| Crystal | Symmetry | Case | Functional | Remark | net magnetic moment μ [Bohr magnetons per atom] |
|---|---|---|---|---|---|
| monoclinic wolframite-type WCuO4 | - | (010) in-plane biaxial strain of +1% | DFT-HSE06 | not the ground state | 0.2 |
| Ni2PdMn | #123 | - | r²SCAN+SOC | - | 1.4 |